ErAlO3 (Pnma): theory against experiment

Static dielectric constant
- calculated, r²SCAN: 15.8
- experiment: 17 (at 10 GHz)
- experiment: 16 (perovskite, ceramic, at microwave frequency)